First-principles data

We ran PET-OMat-S (machine-learned potential) on TiCo2PtSi4 (space group Pm) and found that its E_f is -0.49 eV per atom.

We ran PBE+D3 on Be2S3Se2Zn3 (space group R3m) and found that its calculated bandgap is 2.11 eV.

When In3Na5O4 (space group C2/m) is calculated with DFT-PBE, the density is 3.871 g/cm^3, the avg. NN distance r_NN is 2.269 Å, the lattice parameter a is 8.451 Å, the length of lattice vector b is 8.525 Å, the cell length c is 6.516 Å and the angle between the a and c axes of the conventional cell is 106.9 degrees.

When ordered Sn0.25Si0.75O2 (space group C2/m) (+0.5% (100) biaxial strain) is calculated with HSE06@PBE, the calculated bandgap is 5.37 eV.